Crystal	Symmetry	Case	Theory	Result
(110)-oriented pyrite-type Se2Zn surface	Pa-3, No. 205	film thickness 6.7 Å	GGA-PBE	mean distance to the nearest neighbour 2.457 Å; distance between the film's outermost nuclei 6.539 Å; shortest distance between two atoms 2.415 Å
θ-TaN	P-6m2	(11-20) surface, 7.4 Å film	GGA-PBE	mean distance to the nearest neighbour 2.150 Å; distance between the film's outermost nuclei 5.716 Å; shortest distance between two atoms 2.062 Å
(100)-oriented orthorhombic MnTa surface	Cmmm, No. 65	film thickness 8.0 Å	GGA-PBE	mean distance to the nearest neighbour 2.541 Å; distance between the film's outermost nuclei 6.421 Å; shortest distance between two atoms 2.481 Å
CePtSi2	Cmcm	(001) surface, 6.4 Å film	GGA-PBE	mean distance to the nearest neighbour 2.573 Å; distance between the film's outermost nuclei 4.487 Å; shortest distance between two atoms 2.351 Å
trigonal BrPPt	P3m1, No. 156	two-dimensional crystal, 1 ML	PBE+D3(BJ)	mean distance to the nearest neighbour 2.480 Å; height between the outermost atoms 3.061 Å; lattice constant a 3.482 Å
(10-10)-oriented hexagonal HfN surface	P6_3/mmc, No. 194	film thickness 5.4 Å	GGA-PBEsol	mean distance to the nearest neighbour 2.163 Å; distance between the film's outermost nuclei 3.994 Å; shortest distance between two atoms 2.143 Å
2H-S2W	-	two-dimensional crystal, 1 ML	rev-vdW-DF2	mean distance to the nearest neighbour 2.416 Å; height between the outermost atoms 3.155 Å; lattice constant a 3.169 Å
Al3As2Sb	P3m1	(11-20) surface, 8.3 Å film	GGA-PBEsol	mean distance to the nearest neighbour 2.479 Å; distance between the film's outermost nuclei 7.257 Å; shortest distance between two atoms 2.432 Å
Bi6S2SeTe6	-	two-dimensional crystal	GGA-PBEsol	mean distance to the nearest neighbour 3.008 Å; height between the outermost atoms 7.073 Å; lattice constant a 7.333 Å; mean distance from Se to its 6 nearest neighbours 3.041 Å; mean distance from S to its 6 nearest neighbours 2.998 Å
IrMn3	-	(0001)-oriented film, thickness of about 8 Å, with substitution of the outermost Mn by Al	LDA	mean distance to the nearest neighbour 2.437 Å; height between the outermost atoms 6.391 Å; distance from a replaced site to the nearest atom of the rest of the film 2.543 Å
(001)-oriented bcc Fe surface	-	film thickness 9.9 Å	GGA-PBE	mean distance to the nearest neighbour 2.449 Å; distance between the film's outermost nuclei 8.573 Å; shortest distance between two atoms 2.438 Å
SnGe3N2Br2	-	sheet	GGA-PBE	mean distance to the nearest neighbour 2.206 Å; height between the outermost atoms 8.065 Å; lattice constant a 3.565 Å; lattice constant b 4.476 Å; mean distance from Sn to its nearest neighbour 2.225 Å; mean distance from Ge to its nearest neighbour 2.016 Å